First-principles data

## tetragonal ordered AgCl$_{0.5}$I$_{0.5}$ in No. 122
GFN1-xTB (tight binding) results
electron effective mass: 0.59 mₑ